First-principles data

formula	symmetry	functional	remark	energy per atom referenced to the P2/c structure [meV/atom]
ordered Sn0.5Ge0.5	F-43m	PET-MAD-S 1.6 (machine-learned potential)	-	-265.9
CoFe	Cmmm	r2SCAN	doubtful: it includes the strain energy of another functional's geometry	-23.57
LuO4Ta	Pc	r2SCAN	-	34.12
AlO4Ta	Pc	PBEsol	-	20.89